compound & space group & system & method & remark & result \\
\hline
stannite Cu$_{2}$CdSnTe$_{4}$(001) & - & slab: large & r2SCAN+rVV10 & - & S adsorption energy with the functional used in this calculation 0.67 eV \\
CaCd11Zn4Se16 & I-42m & - & r2SCAN+rVV10 & - & shear elastic modulus 15 GPa; Young's modulus E 42 GPa \\
PaOs & Cmcm, no. 63 & - & DFT (r2SCAN) & - & shear elastic modulus 29 GPa; Young's modulus E 82 GPa \\
rhombohedral antimony tritelluride & - & - & HSE06 with spin-orbit coupling & - & HSE06 band gap reduction due to spin-orbit coupling 0.43 eV \\
CuNbO$_{3}$F & P$\bar{1}$, no. 2 & - & r2SCAN+U & - & bulk modulus K 94 GPa \\
TlBi(012) & P2$_{1}$/m, no. 11 & - & RPBE & perhaps lowered by a distortion & surface formation energy 0.06 J m⁻² \\
CuIn$_{3}$(101) & P2$_{1}$/m, no. 11 & - & DFT (r2SCAN) & - & workfunction 3.99 eV \\
Zn16CrW7O32 & C2 & - & r2SCAN+U & - & E$_{f}$ -1.68 eV/atom \\
CuHg2AlS4 & I-4 & - & DFT (r2SCAN) & - & ε$_{∞}$ (r2SCAN) 8.45 \\
Ag$_{3}$ScCl$_{6}$ & R$\bar{3}$, no. 148 & - & r2SCAN+rVV10 & - & shear elastic modulus 10 GPa; Young's modulus E 27 GPa \\
inverse spinel magnesium gallate & Imma, no. 74 & F interstitial & DFT (r2SCAN) & with one O atom pushed out of its site & volume change on inserting one F atom 11.2 Å3 \\
Sc$_{2}$W$_{3}$Si$_{4}$ & Pnma, no. 62 & - & DFT (r2SCAN) & - & bulk modulus K 193 GPa \\
Cu2InGaO4 & P-3m1 & (11-20) surface & DFT (r2SCAN) & on (11−20), with the saddle 0.84 eV below the gas & kinetic barrier to dissociative adsorption of NH$_{3}$ gas with the r2SCAN meta-GGA 0.00 eV \\
SrZn$_{2}$As$_{2}$ & P$\bar{3}$m1, no. 164 & - & hybrid DFT (HSE06) & - & theoretical bandgap energy 1.19 eV \\
La$_{2}$ZnO$_{4}$ & Pnma, no. 62 & O self-interstitial & DFT (r2SCAN) & - & single-atom oxygen binding energy in the host -0.02 eV; volume change on inserting one O atom -1.5 Å3; change in total cell magnetisation on addition of one oxygen atom 0.00 μB \\
ThRu$_{2}$B$_{2}$ & Fddd, no. 70 & - & DFT-PBEsol & - & shear elastic modulus 58 GPa; Young's modulus E 160 GPa \\
Mn2TeO6 & P42/mnm & - & hybrid DFT (HSE06) & - & largest atomic magnetic moment 3.36 μB; μ_0M_s 0.00 T; energy by which FM order is favored over the best competing order -30 meV per magnetic atom \\
GaTi$_{6}$N$_{3}$(100) & P2$_{1}$/m, no. 11 & - & DFT (r2SCAN) & - & surface formation energy 1.90 J m⁻² \\
anti-Ruddlesden-Popper Sr4P2O & I4/mmm & - & r2SCAN+rVV10 & - & E$_{f}$ -1.81 eV/atom \\
Sc$_{5}$SeS$_{4}$(10$\bar{1}$7) & R$\bar{3}$m, no. 166 & - & r2SCAN+rVV10 & - & workfunction 3.13 eV \\
Hf$_{3}$NiSi$_{3}$(20$\bar{1}$) & C2/m, no. 12 & without spin polarization & DFT (r2SCAN) & - & workfunction 3.33 eV \\
Be$_{2}$Ge$_{2}$AsP$_{3}$ & C2, no. 5 & - & hybrid DFT (HSE06) & - & theoretical lowest direct bandgap 1.81 eV \\
HfRuBi & F$\bar{4}$3m, no. 216 & - & DFT (r2SCAN) & - & magnetic moment per atom 0.00 μB per atom \\
3C-silicon carbide & - & Pd on the Si site & the study of a defect (r2SCAN, along one configuration coordinate) & - & defect luminescence FWHM at room temperature 0.34 eV; defect Huang-Rhys factor S 3.1 \\